Al₅InP₂As₃Sb (Cm) was studied in DFT-PBEsol, where its energy of mixing from In6P2As3Sb and Al6P2As3Sb in the Cm structure equals 13.60 meV/atom.